DFT results

Crystal & System & Functional & Remark & Result \\
\hline
amorphous HfO2 with 6.7 OH per nm² & reaction O-H* + HfCp2Cl2 → O-Hf(C5H5)Cl2* + CpH (HfCp2Cl2 = dichlorobis(cyclopentadienyl)hafnium) at a full inhibitor layer of bis(dimethylamino)dimethylsilane (bound by SiMe2(NMe2)2 + H* → SiC4H12N* + C2H7N; 1.7 per nm²), less one molecule per cell,, 1.19 nm² cell & rev-vdW-DF2//r²SCAN+rVV10 & not checked against measurements; from a constrained structure, not a true saddle; one patch of a glass that a learned potential made & E$_{TS}$ relative to the separated reactants 1.10 eV; barrier height measured from the adsorbed state 2.28 eV; inhibitor-induced shift in transition-state energy (inhibited minus uninhibited surface, each at its best site) 1.52 eV \\
bare Ru(0001) & reaction [C5H6O2]H* + Hf(NMe2)4 → [C5H6O2]Hf(NMe2)3* + HNMe2 (Hf(NMe2)4 = tetrakis(dimethylamido)hafnium) at a full inhibitor layer of acetylacetone (enol) (bound by Hacac → C5H7O2* + ½ H2; 2.5 per nm²), less one molecule per cell,, 1.57 nm² cell & rev-vdW-DF2//r²SCAN+rVV10 & not checked against measurements; a higher saddle may lie on the way; an unconfirmed saddle & E$_{TS}$ relative to the separated reactants -0.58 eV; barrier height measured from the adsorbed state 0.24 eV \\